DFT results

compound, space group, theory, elastic constant C44 [GPa]
Cu2GaBSe4, I-4, MACE-MPA-0 (machine-learned potential), 39.06